Ta2Se3Te (P-6m2), As substituting for Se (site 3 of 3), 1 in 18 by PET-MAD-S 1.6 (machine-learned potential) (remark: doubtful: it includes the strain energy of another functional's geometry) -> energy of substitution 1.54 eV
A15 V3Pd (Pm-3n), Si substituting for Pd, 25% Si by PBEsol -> DOS near EF (about ±0.4 eV) 0.994 states/eV per atom
WTi3O8 (Immm), (010) surface, 9.8 Å film by r2SCAN -> specific surface energy 1.00 J/m2
Nb1 O5 Ta1 (Cm) by HSE06 -> GH 26.06 GPa, E_Hill 69.54 GPa, alloy formation enthalpy from the C2/m parent compounds Nb2O5 and Ta2O5 1.983 meV atom⁻¹, ν (Hill average) 0.334, polycrystalline longitudinal sound velocity 4.715 km/s, vt (polycrystal) 2.353 km/s
zinc telluride (P6_422), S(Te) defect, 1 in 12 by HSE06 -> calculated largest eigenvalue gap in the neighborhood of the Fermi level 1.372 eV, calculated energy of the lowest unoccupied state relative to the highest occupied state 1.372 eV [observed: undoped ZnTe (phase not stated): band gap 2.26 eV (300 K, direct; zincblende and wurtzite not distinguished)]
Sb4 Te3 (C2/m), P(Te) defect (site 2 of 3), 1 in 18 by PET-OMAD-S+D3(BJ) (machine-learned potential) -> energy of substitution 0.59 eV
NpOSe (P4/nmm), neutral Se vacancy, 24-atom cell by r2SCAN (remark: doubtful) -> DOS near EF (about ±0.4 eV) 0.522 states/eV per atom, degree of spin polarisation around EF 99.73 %
C2 Mo1 Ta1 (P3) by PBEsol -> DOS near EF (about ±0.4 eV) 0.313 states/eV per atom
Ir1 Rh3 (Pmmm) by r2SCAN+SOC -> mean atomic volume 13.8 A^3/atom
SnSiGe2 (P-4m2), neutral Sn vacancy, 32-atom cell, from the pure elements by r2SCAN+rVV10 (remark: doubtful) -> defect formation enthalpy ΔHf 2.35 eV
As1 Mg1 Pd2(001) surface (Cmcm), 14.4 Å film by LDA -> work function φ 4.17 eV
Al1 O6 Ta1 Ti1(100) surface (P4_2nm), 4.6 Å film by SevenNet-0 (machine-learned potential) -> specific surface energy 0.83 J/m2
Cu1 In1 Pd1 Ti1 (F-43m) by r2SCAN -> a-axis lattice constant 6.310 Å, ρ 8.795 g cm⁻³, average nearest-neighbor distance 2.732 Å, shortest interatomic distance 2.732 Å
YAlN2 (Pna21), (100) surface, 11.9 Å film by mBEEF -> ionization potential (IP) 3.39 eV
Hf3 Pt1 Se8 (C2/m) by r2SCAN+D3(BJ) -> a-axis lattice constant 13.98 Å, b-axis length 3.742 Å, unit-cell parameter c 12.62 Å
As1 C2 Hf4 Sb1 (P-6m2) by r2SCAN-L -> DOS near EF (about ±0.2 eV) 0.512 states/eV per atom
NaICl2 (P63/mmc), (10-10) surface, 15.2 Å film by PBEsol -> electron affinity 4.70 eV
HfTaB4 (P6/mmm) by GAM -> DOS near EF (about ±0.4 eV) 0.228 states/eV per atom
Hf1 Mo3 Nb2 (P4/mmm), Zr(Nb) defect, 1 in 8 by r2SCAN+SOC -> DOS near EF (about ±0.4 eV) 1.071 states/eV per atom
Ca1 Cl6 Li2 Mg1 (R3), Sb(Mg) defect, 1 in 4 by PBEsol+D3(BJ) -> net spin magnetic moment per cell 1 μ_B, largest on-site spin moment 0.710 μ_B
Ca1 Mg1 P2 Se6 (R3), atomically thin sheet, 1 layer by HSE06+D3 -> average nearest-neighbor distance 2.322 Å, separation of the outermost nuclei along the surface normal 3.512 Å, a-axis lattice constant 6.585 Å
Al3 Fe1 Rh2(110) surface (P4/mmm), 4.1 Å film by PBEsol -> DOS near EF (about ±0.2 eV) 0.524 states/eV per atom, degree of spin polarisation around EF -8.87 %, largest on-site spin moment 2.256 μ_B
pyrochlore Y2Mo2O7, Br(O) defect (next to 4 Y), 1 in 28 by r2SCAN -> a-axis lattice constant 10.46 Å, avg. dopant–NN distance (4 neighbors) 2.652 Å, relative change in volume per atom 5.691 %
Zr3TiVN5 (Imm2) by LDA (remark: not the ground state) -> DOS near EF (about ±0.2 eV) 0.538 states/eV per atom, degree of spin polarisation around EF 22.91 %, largest on-site spin moment 1.064 μ_B